Computed values

Compound & System & Functional & Remark & Result \\
\hline
amorphous Ta$_2$O$_5$ with 4.7 OH/nm² & reaction C4H12NOSi* + H* → C4H13NOSi at a full inhibitor layer of bis(dimethylamino)dimethylsilane (bound by SiMe2(NMe2)2 + H* → SiC4H12N* + C2H7N; 3.1 per nm²), lateral cell area: 1.27 nm² & transition-state theory on r2SCAN+rVV10 & this method missed its lab check on layers' densities and losses; one patch of a glass that a learned potential made; the loss may only thin the layer; the slab has a lower form & log10 of the site-normalised net rate (s⁻¹) at 150 °C, parallel reactions not considered -4.2; log10 of the site-normalised net rate (s⁻¹) at 250 °C, parallel reactions not considered 0.6; log10 of the site-normalised net rate (s⁻¹) at 350 °C, parallel reactions not considered 3.7; log10 of the site-normalised net rate (s⁻¹) at 450 °C, parallel reactions not considered 6.0 \\
clean W(110) surface & reaction [C2H3O2]* + Hf(NEtMe)4 → NEtMe* + [C2H3O2]Hf(NEtMe)3* (Hf(NEtMe)4 = tetrakis(ethylmethylamido)hafnium) at a full inhibitor layer of acetic acid (bound by AcOH → C2H3O2* + ½ H2; 7.4 per nm²), less one molecule per cell,, 10 Pa gas pressure, 1.48 nm² cell & transition-state theory on rev-vdW-DF2//r2SCAN+rVV10 & not checked against measurements; from a constrained structure, not a true saddle; the final products' energy is unknown; with estimated vibrations & log10 of the site-normalised net rate (s⁻¹) at 150 °C, parallel reactions not considered -55.2; log10 of the site-normalised net rate (s⁻¹) at 250 °C, parallel reactions not considered -46.0; log10 of the site-normalised net rate (s⁻¹) at 350 °C, parallel reactions not considered -39.8 \\
amorphous SiO$_2$ with 4.1 OH/nm² & reaction WF6 → WF5* + F* (opening one of the surface's Si-O bonds), 10 Pa gas pressure, 1.45 nm² cell & transition-state theory on optB88-vdW//r2SCAN+rVV10 & r2SCAN+rVV10 missed its lab check on sticking probabilities; one patch of a glass that a learned potential made; the product can fall back, so it assumes a further step that takes 1 s; the slab has a lower form; with estimated vibrations & log10 of the site-normalised net rate (s⁻¹) at 150 °C, parallel reactions not considered -5.8; log10 of the site-normalised net rate (s⁻¹) at 250 °C, parallel reactions not considered -5.0; log10 of the site-normalised net rate (s⁻¹) at 350 °C, parallel reactions not considered -5.6; log10 of the site-normalised net rate (s⁻¹) at 450 °C, parallel reactions not considered -6.7 \\
amorphous Si$_3$N$_4$ surface with 4.3 NH$_2$ nm⁻² and 4.3 NH nm⁻² & reaction [C6H5S]* + HfCl4 → Cl* + [C6H5S]HfCl3 at a full inhibitor layer of benzenethiol (bound by PhSH + NH2* → C6H5S* + NH3; 3.4 per nm²), 10 Pa gas pressure, 1.16 nm² cell & transition-state theory on r2SCAN+rVV10 & not checked against measurements; its edge-sharing tetrahedra may be unusually reactive; one patch of a glass that a learned potential made; the slab has a lower form; with estimated vibrations & log10 of the site-normalised net rate (s⁻¹) at 150 °C, parallel reactions not considered -21.4; log10 of the site-normalised net rate (s⁻¹) at 250 °C, parallel reactions not considered -17.7; log10 of the site-normalised net rate (s⁻¹) at 350 °C, parallel reactions not considered -15.1 \\
amorphous HfO$_2$ with 6.7 OH/nm² & reaction Ru(EtCp)2 → Ru(EtCp)* + EtCp* (Ru(EtCp)2 = bis(ethylcyclopentadienyl)ruthenium), 10 Pa gas pressure, 1.19 nm² cell & transition-state theory on HSE06-D3(BJ)//r2SCAN+rVV10 & r2SCAN+rVV10 missed its lab check on sticking probabilities; crowded by its periodic images; one patch of a glass that a learned potential made; the product can fall back, so it assumes a further step that takes 1 s; the saddle may be that of another motion; with estimated vibrations & log10 of the site-normalised net rate (s⁻¹) at 150 °C, parallel reactions not considered -36.7; log10 of the site-normalised net rate (s⁻¹) at 250 °C, parallel reactions not considered -30.0; log10 of the site-normalised net rate (s⁻¹) at 350 °C, parallel reactions not considered -26.5; log10 of the site-normalised net rate (s⁻¹) at 450 °C, parallel reactions not considered -24.8 \\
clean (100) surface of TiN & reaction Ru(EtCp)(dmpd) → Ru(EtCp)* + dmpd* (Ru(EtCp)(dmpd) = (2,4-dimethylpentadienyl)(ethylcyclopentadienyl)ruthenium) at a full inhibitor layer of acetic acid (bound by AcOH → C2H3O2* + ½ H2; 5.6 per nm²), 10 Pa gas pressure, 1.78 nm² cell & transition-state theory on optB88-vdW//r2SCAN+rVV10 & not checked against measurements; from a constrained structure, not a true saddle; its electronic state is in doubt; the final products' energy is unknown; with estimated vibrations & log10 of the site-normalised net rate (s⁻¹) at 150 °C, parallel reactions not considered -77.5; log10 of the site-normalised net rate (s⁻¹) at 250 °C, parallel reactions not considered -63.0; log10 of the site-normalised net rate (s⁻¹) at 350 °C, parallel reactions not considered -53.1 \\
clean Ru(0001) surface & reaction CoCp(CO)2 → Co(C5H5)(CO)* + CO* (CoCp(CO)2 = dicarbonyl(cyclopentadienyl)cobalt) at a full inhibitor layer of butanethiol (bound by BuSH → C4H9S* + ½ H2; 5.7 per nm²), 10 Pa gas pressure, 1.57 nm² cell & transition-state theory on r2SCAN+rVV10 & not checked against measurements; a spectator ligand has slipped on or left its metal; the inhibitors move aside, over an unknown barrier; the product can fall back, so it assumes a further step that takes 1 s; the top may be a constrained point on the way into the layer; with estimated vibrations & log10 of the site-normalised net rate (s⁻¹) at 150 °C, parallel reactions not considered -31.8; log10 of the site-normalised net rate (s⁻¹) at 250 °C, parallel reactions not considered -28.5; log10 of the site-normalised net rate (s⁻¹) at 350 °C, parallel reactions not considered -26.3 \\
hydroxylated monoclinic ZrO2(-111), with 4.5 bridging OH per nm² & reaction O-H* + MoO2Cl2 → O-MoO2Cl* + HCl at a full inhibitor layer of aniline (bound by aniline + OH* → C6H6N* + H2O; 2.3 per nm²), less one molecule per cell,, 1.33 nm² cell, gas at 10 Pa & transition-state theory on rev-vdW-DF2//r2SCAN+rVV10 & not checked against measurements; no saddle was found; the products lie above the transition state; with estimated vibrations & log10 of the site-normalised net rate (s⁻¹) at 250 °C, parallel reactions not considered 4.2; log10 of the site-normalised net rate (s⁻¹) at 400 °C, parallel reactions not considered 4.2; log10 of the site-normalised net rate (s⁻¹) at 550 °C, parallel reactions not considered 4.1 \\
amorphous Al$_2$O$_3$ with 7.2 OH/nm² & reaction O-H* + Mo(MeCp)(CO)2(NO) → O-Mo(CO)2(NO)* + MeCpH (Mo(MeCp)(CO)2(NO) = dicarbonyl(methylcyclopentadienyl)(nitrosyl)molybdenum) at a full inhibitor layer of bis(dimethylamino)dimethylsilane (bound by SiMe2(NMe2)2 + H* → SiC4H12N* + C2H7N; 1.8 per nm²), less one molecule per cell,, 10 Pa gas pressure, 1.11 nm² cell & transition-state theory on rev-vdW-DF2//r2SCAN+rVV10 & not checked against measurements; one patch of a glass that a learned potential made; the slab has a lower form; with estimated vibrations & log10 of the site-normalised net rate (s⁻¹) at 150 °C, parallel reactions not considered -9.4; log10 of the site-normalised net rate (s⁻¹) at 250 °C, parallel reactions not considered -8.1; log10 of the site-normalised net rate (s⁻¹) at 350 °C, parallel reactions not considered -7.2 \\
Cu$_2$O(100) with 5.6 bridging OH per 100 Å² (model for the native oxide on copper) & reaction O-H* + HfCpCl3 → O-HfCl3* + CpH (HfCpCl3 = trichloro(cyclopentadienyl)hafnium), 10 Pa gas pressure, 1.43 nm² cell & transition-state theory on HSE06-D3(BJ)//r2SCAN+rVV10 & r2SCAN+rVV10 missed its lab check on sticking probabilities; includes a rearrangement of the surface; with estimated vibrations & log10 of the site-normalised net rate (s⁻¹) at 150 °C, parallel reactions not considered 1.1; log10 of the site-normalised net rate (s⁻¹) at 250 °C, parallel reactions not considered 3.0; log10 of the site-normalised net rate (s⁻¹) at 350 °C, parallel reactions not considered 2.5; log10 of the site-normalised net rate (s⁻¹) at 450 °C, parallel reactions not considered 2.0 \\
amorphous TiO$_2$ with 4.1 OH/nm² & reaction O-[C6H11]* + MoCl5 → O-MoCl4* + [C6H11]Cl at a full inhibitor layer of 3-hexyne (bound by hexyne + H* → C6H11*; 2.7 per nm²), less one molecule per cell,, 10 Pa gas pressure, 1.46 nm² cell & transition-state theory on HSE06-D3(BJ)//r2SCAN+rVV10 & not checked against measurements; an unconfirmed saddle; one patch of a glass that a learned potential made; the separated products may be too high; with estimated vibrations & log10 of the site-normalised net rate (s⁻¹) at 250 °C, parallel reactions not considered -3.7; log10 of the site-normalised net rate (s⁻¹) at 400 °C, parallel reactions not considered -2.5; log10 of the site-normalised net rate (s⁻¹) at 550 °C, parallel reactions not considered -2.3 \\
bare Mo(110) & reaction MoCl5 → MoCl4* + Cl* at a full inhibitor layer of CF3COOH (bound by CF3COOH → C2OF3* + O* + ½ H2; 3.9 per nm²), 1.54 nm² cell, gas at 10 Pa & transition-state theory on optB88-vdW//r2SCAN+rVV10 & not checked against measurements; a product has no bond to the surface, and might desorb; from a constrained structure, not a true saddle; the inhibitors move aside, over an unknown barrier; the product can fall back, so it assumes a further step that takes 1 s; with estimated vibrations & log10 of the site-normalised net rate (s⁻¹) at 250 °C, parallel reactions not considered -0.2; log10 of the site-normalised net rate (s⁻¹) at 400 °C, parallel reactions not considered -3.4; log10 of the site-normalised net rate (s⁻¹) at 550 °C, parallel reactions not considered -5.3 \\